Calculated properties

ordered Sn₀.₅Ge₀.₅SSe (space group P2₁/m, #11), 2D form, 2-layer slab; rVV10; electron affinity χ: 5.73 eV
CaMg2S3 (space group P-3m1), (10-10) surface, 9.8 Å film; r²SCAN; electron affinity χ: 3.27 eV
LaSF (space group P6̄m2, #187), (112̄0) face, t_film = 8.2 Å; r²SCAN; electron affinity χ: 3.11 eV
PtTe (space group P4₂/mmc, #131), (101) face, t_film = 13.6 Å; r²SCAN+SOC; electron affinity χ: 4.79 eV
Rb₂OsO₄ (space group I4̄2m, #121), (101) face, t_film = 10.2 Å; GGA-PBEsol; electron affinity χ: 3.19 eV
ordered InP₀.₅As₀.₂₅Sb₀.₂₅ (space group P3m1, #156), (112̄0) face, t_film = 6.4 Å; GGA-PBEsol; electron affinity χ: 4.30 eV
ordered GaP₀.₆As₀.₄ (space group Imm2, #44), (100) face, t_film = 7.8 Å; BLYP; electron affinity χ: 3.70 eV
ZnTa₂O₆ (space group Imm2, #44), (100) face, t_film = 5.6 Å; HISS; electron affinity χ: 2.38 eV
Cd2HgS3 (space group Cmc21), (010) surface, 10.8 Å film; GGA-PBEsol; electron affinity χ: 4.71 eV
ordered Ga₀.₅Al₀.₅As₀.₅Sb₀.₅ (space group Pmm2, #25), (010) face, t_film = 10.5 Å; LDA; electron affinity χ: 4.47 eV
TlHgCl₃ (space group Pnma, #62), (100) face, t_film = 9.1 Å; GGA-PBEsol; electron affinity χ: 3.98 eV
RbSbF₃Br (space group P1̄, #2), (010) face, t_film = 20.4 Å; HISS; electron affinity χ: 1.63 eV
LiH2N, neutral H vacancy in a sheet, 48-atom cell; LAK; electron affinity χ: 2.96 eV
LiSbO₃ (space group R3̄c, #167), (112̄0) face, t_film = 7.8 Å; HISS; electron affinity χ: 5.62 eV
HgZn2S3 (space group Fdd2), (010) surface, 11.7 Å film; HSE; electron affinity χ: 3.99 eV
Pb2Sn2S3Te (space group P-1), (100) surface, 6.9 Å film; r²SCAN (remark: doubtful: the cells may differ in a second way, such as a distortion that only some of them made, so their differences needn't come from the stated change); electron affinity χ: 4.74 eV
BaCaSn, slab model of the (001) surface, ~10 Å thick, outermost Ba replaced by Mg; r²SCAN; electron affinity χ: 2.93 eV
SnPO₃F (space group P2₁/c, #14), 2D form, layer count 1; r²SCAN; electron affinity χ: 2.60 eV
Na₂CdSTe (space group P3m1, #156), (112̄0) face, t_film = 4.6 Å; N12-SX; electron affinity χ: 1.90 eV
TaOI2 (space group C2/m), sheet, 1 layer; r²SCAN+D3(BJ); electron affinity χ: 4.04 eV
In2S3 (space group R-3c), (10-10) surface, 3.8 Å film; HSE; electron affinity χ: 4.13 eV
Ba₂AuN (space group R3m, #160), (112̄0) face, t_film = 4.0 Å; r²SCAN; electron affinity χ: 1.49 eV
SrPbSe2 (space group P4/mmm), (110) surface, 15.4 Å film; BLYP; electron affinity χ: 2.79 eV
CdHgSeTe (space group R3m), (11-20) surface, 8.9 Å film; r²SCAN; electron affinity χ: 4.37 eV
SrSiO3 (space group Pna21), (010) surface, 11.3 Å film; r²SCAN; electron affinity χ: 1.15 eV
InSbSe₃ (space group P3m1, #156), 2D form, layer count 1; HLE17 (remark: doubtful); electron affinity χ: 5.65 eV
InGaAlAs₃ (space group P3m1, #156), (112̄0) face, t_film = 4.1 Å; HSE; electron affinity χ: 3.38 eV
GeSb₂Te₄ (space group Pbam, #55), 2D form, 2-layer slab; LDA; electron affinity χ: 4.23 eV
LiCaBi (space group Pnma, #62), (100) face, t_film = 11.5 Å; GGA-PBEsol; electron affinity χ: 2.96 eV
YTaIr₂Sb₂ (space group Pmn2₁, #31), (110) face, t_film = 12.0 Å; r²SCAN; electron affinity χ: 3.68 eV
scheelite-type LuPO₄, (001) face, t_film = 13.7 Å; HISS; electron affinity χ: 1.53 eV
MnSbS₂Cl (space group Pnma, #62), (010) face, t_film = 3.8 Å; sX-LDA (remark: not the ground state); electron affinity χ: 4.04 eV